We ran PBEsol+SOC on TiSi [P4/mmm] (on the lattice of TiAl) (remark: doubtful) and found that its mean Fermi velocity is 4.278 10⁵ m/s.

When Hf2TaN [Cmmm] (lattice parameters set to Hf2ZrN values) is calculated with DFT (PBEsol) (remark: doubtful), the mean Fermi velocity is 3.579 10⁵ m/s.

When Hf2CuIr [Fm-3m] is calculated with hybrid DFT (HSE06) (remark: doubtful), the mean Fermi velocity is 4.611 10⁵ m/s.

When SrLaIr [P3m1] is calculated with TPSS (remark: doubtful), the mean Fermi velocity is 3.306 10⁵ m/s.

When L1₂-ordered Pt3Ag (+0.8% strain applied along the [001] axis) is calculated with DFT (PBEsol), the mean Fermi velocity is 4.311 10⁵ m/s, the energy relative to the unstrained cell is 0.363 meV/atom and the uniaxial stress, positive in tension is 0.977 GPa.

When TiS (titanium monosulphide) [P6_3/mmc] (under biaxial strain of -2.4% in the (10-10) plane) is calculated with DFT (PBEsol), the mean Fermi velocity is 2.936 10⁵ m/s, the energy relative to the unstrained cell is 15.12 meV/atom and the mean in-plane stress, positive in tension is -7.405 GPa.

We ran DFT (PBEsol) on NbVMn2 [Fm-3m] (remark: doubtful) and found that its mean Fermi velocity is 3.501 10⁵ m/s.

When In2Se (diindium selenide) [P-3m1] (lattice parameters set to In2Te values) is calculated with DFT (PBEsol) (remark: doubtful), the mean Fermi velocity is 6.739 10⁵ m/s.

We ran MS-PBEl on MoRu [Pmma] (remark: doubtful) and found that its mean Fermi velocity is 3.597 10⁵ m/s.

We ran DFT (LDA) on LaYCu2 [P4/mmm] (remark: doubtful) and found that its mean Fermi velocity is 4.136 10⁵ m/s.

We ran optB88-vdW on SrYGa2 [Amm2] and found that its mean Fermi velocity is 2.506 10⁵ m/s.

We ran hybrid DFT (HSE06) on Ca3Al [Pm-3m] and found that its mean Fermi velocity is 2.878 10⁵ m/s.